Within r²SCAN, TiNbPd [P4/nmm, tetragonal] is found to have a Bader volume averaged over Ti sites of 10.9 Å³, a Bader volume averaged over Nb sites of 19.0 Å³ and a Bader volume averaged over Pd sites of 19.3 Å³.